DFT results

Crystal & Space group & Method & Result \\
\hline
tetragonal SnRh$_{6}$W & P4/mmm & PET-OMat-S (machine-learned potential) & C$_{44}$ 124.1 GPa; ν$_{VRH}$ 0.282; longitudinal acoustic velocity (polycrystalline average) 5.374 km/s; v$_{t}$ (polycrystal) 2.959 km/s; elastic Debye temperature θ$_{D}$ 398.8 K \\
Nb3Au2 & I4/mmm & PET-OMat-S (machine-learned potential) & lowest zone-center optical phonon frequency (negative if imaginary) 82.29 cm^-1 \\